Computed values

Q: What does optB88-vdW give for Ti$_6$MoSn [Pm$\bar{3}$]?
A: The volume is 17 Å³ per atom.